LAK ΔSCF on r2SCAN geometries run on amorphous InGaZnO4 cooled from the melt at 270 K/ps, Ga atom (neighbours O at 1.82, 1.87 and 1.91 Å; H at 1.55 Å; nearest metal Ga at 3.12 Å; 1.55 Å from the defect) at an O vacancy holding one H (charge -1; as H on metal; the missing O was bonded to 1 In, 1 Ga and 2 Zn; nearest metals Ga at 1.9 Å, Zn at 2.4 Å, Zn at 2.5 Å, In at 2.9 Å and Ga at 3.4 Å) (remark: not checked against measurements; a learned potential made the glass; it may ionize in a larger cell; metals trap two of the electrons, and in HSE06 such forms are almost never as stable as charge +1; without the cell's charged background, about 0.2 eV higher per unit of positive charge) finished: Ga 2p core-level shift (CLS) from the mean Ga binding energy in the pristine film = -0.01 eV